DFT results

Within transition-state theory on rev-vdW-DF2//r2SCAN+rVV10, the reaction O-H* + MoO2Cl2 → O-MoO2Cl* + HCl at a full inhibitor layer of pinacolborane (bound by HBpin + H* → BC6H12O2* + H2; 2.8 per nm²), less one molecule per cell, on a-SiO2 with a surface OH coverage of 4.1 per nm² (surface cell area 1.45 nm², p = 10 Pa) (remark: not checked against measurements; one patch of a glass that a learned potential made; the slab has a lower form; with estimated vibrations) is found to have a log10 of net reaction events per site per second at 250 °C, disregarding competing reactions of -2.4, a log10 of net reaction events per site per second at 400 °C, disregarding competing reactions of -2.1 and a log10 of net reaction events per site per second at 550 °C, disregarding competing reactions of -1.8.
The reaction MoO2Cl2 → MoOCl2* + O* at a full inhibitor layer of pyridine (bound by pyridine → pyridine*; 2.5 per nm²) on bare Ru(0001) surface (surface cell area 1.57 nm², p = 10 Pa) was studied in transition-state theory on optB88-vdW//r2SCAN+rVV10 (remark: not checked against measurements; the product can fall back, so it assumes a further step that takes 1 s; with estimated vibrations), where its log10 of net reaction events per site per second at 250 °C, disregarding competing reactions equals -9.4, its log10 of net reaction events per site per second at 400 °C, disregarding competing reactions equals -7.5 and its log10 of net reaction events per site per second at 550 °C, disregarding competing reactions equals -8.2.
Within transition-state theory on rev-vdW-DF2//r2SCAN+rVV10, the reaction N-H* + Hf(MeCp)2Me2 → N-Hf(MeCp)2Me* + CH4 (Hf(MeCp)2Me2 = dimethylbis(methylcyclopentadienyl)hafnium) on a-Si3N4 with 4.3 NH2/nm² and 4.3 NH/nm² (surface cell area 2.33 nm², p = 10 Pa) (remark: this method missed its lab check on sticking probabilities; its edge-sharing tetrahedra may be unusually reactive; one patch of a glass that a learned potential made; the slab has a lower form) is found to have a log10 of net reaction events per site per second at 150 °C, disregarding competing reactions of -6.4, a log10 of net reaction events per site per second at 250 °C, disregarding competing reactions of -5.8, a log10 of net reaction events per site per second at 350 °C, disregarding competing reactions of -5.3 and a log10 of net reaction events per site per second at 450 °C, disregarding competing reactions of -5.0.